formula	space group	case	functional	remark	result	measured
VMoW2O10	Cm	-	optB88-vdW	doubtful: it includes the strain energy of another functional's geometry	mixing enthalpy with respect to Amm2 MoWO5 and Amm2 VWO5 -16.20 meV atom⁻¹	-
NbS2Cl2	C2/m	freestanding sheet, 2 ML	HSE	doubtful: the step to a band edge, which was taken from another method's bands, may not hold here	calculated band-gap energy 2.52 eV	bulk NbS2Cl2 (C2/m): band gap = 1.89 eV (single crystal, 298 K, indirect, optical absorption)
ordered In0.375Ga0.625As	Cm	-	r²SCAN	-	unit cell dimension a 13.66 Å; lattice parameter b 4.121 Å; c lattice constant 14.32 Å; density ρ 5.402 g/cm^3; mean NN distance 2.486 Å; β (conventional cell) 99.90 °	-
ordered W0.5Mo0.5SSe	P3m1	neutral Se self-interstitial (Se_i), vs. pure elements, 24 atoms/cell	DFT-LDA	doubtful: it includes the strain energy of another functional's geometry	formation energy 2.48 eV	-
CsKH2F4	I422	-	GW (G₀W₀@PBEsol)	-	calculated band-gap energy 10.31 eV	-
KLi2PS4	I-42m	(100) face, t_film = 13.0 Å	GGA-PBEsol	-	IP 5.67 eV	-
HfTe5	-	S substituting for Te (next to 2 Hf and 1 Te) in a sheet, 10% S	RPBE	doubtful: the k-mesh, or the interpolation on it, may be too coarse	E_vac − E_F 4.33 eV	-
In4GaAlAs6	P3m1	Sn-on-In substitution (Sn_In) (site 3 of 4), 1/12 substitution	DFT-LDA	-	ΔE_sub 0.72 eV	-